Calculations on BaGe2O5 [Cmce] with r²SCAN (on a learned potential's structures, which DFT didn't relax again where its forces were small, with any size correction from that potential's own relaxations) yield a hydrogen interstitial migration energy for three-dimensional diffusion of 1.451 eV.
With r²SCAN (on a learned potential's structures, which DFT didn't relax again where its forces were small, with any size correction from that potential's own relaxations), we obtain for In2Si2O7 [C2/m] a hydrogen interstitial migration energy for three-dimensional diffusion of 0.922 eV.
Calculations on inverse spinel Zn$_{2}$SnO$_{4}$ [Imma, orthorhombic] with r²SCAN (on a learned potential's structures, which DFT didn't relax again where its forces were small, with any size correction from that potential's own relaxations) yield a hydrogen interstitial migration energy for three-dimensional diffusion of 0.954 eV.
Calculations on lorenzenite (Na$_{2}$Ti$_{2}$Si$_{2}$O$_{9}$) with r²SCAN (on a learned potential's structures, which DFT didn't relax again where its forces were small, with any size correction from that potential's own relaxations) yield a hydrogen interstitial migration energy for three-dimensional diffusion of 0.945 eV.
Calculations on KLiGd$_{2}$Mo$_{4}$O$_{16}$ [C2/c, monoclinic] with r²SCAN (on a learned potential's structures, which DFT didn't relax again where its forces were small, with any size correction from that potential's own relaxations) yield a hydrogen interstitial migration energy for three-dimensional diffusion of 0.973 eV.
Calculations on SrCaSiO4 [Pnma] (ion: H, by: interstitial, directions: 3) with r²SCAN (on a learned potential's structures, which DFT didn't relax again where its forces were small, with any size correction from that potential's own relaxations) yield a hydrogen interstitial migration energy for three-dimensional diffusion of 0.977 eV.
Calculations on hollandite-type MnO$_{2}$ with r²SCAN+U (on a learned potential's structures, which DFT didn't relax again where its forces were small, with any size correction from that potential's own relaxations) yield a hydrogen interstitial migration energy for three-dimensional diffusion of 1.922 eV.
With r²SCAN (on a learned potential's structures, which DFT didn't relax again where its forces were small, with any size correction from that potential's own relaxations), we obtain for cubic In$_{2}$Ge$_{2}$O$_{7}$ a hydrogen interstitial migration energy for three-dimensional diffusion of 0.518 eV.
Calculations on brownmillerite Ba$_{2}$In$_{2}$O$_{5}$ with r²SCAN (on a learned potential's structures, which DFT didn't relax again where its forces were small, with any size correction from that potential's own relaxations) yield a hydrogen interstitial migration energy for three-dimensional diffusion of 0.833 eV.